DFT results

[r²SCAN] tetragonal SrTiO3 [I4/mcm], Os on Ti's site, charge +4 (remark: such values missed their lab check, which had only other elements): initial-state Sr 3d binding-energy shift from the perfect crystal (mean over 8 atoms 3.5 Å from the defect's centre) = 0.03 eV, initial-state Ti 2p binding-energy shift from the perfect crystal (one atom 4.0 Å from the defect's centre) = -0.04 eV, initial-state Ti 2p binding-energy shift from the perfect crystal (one atom 5.5 Å from the defect's centre) = 0.10 eV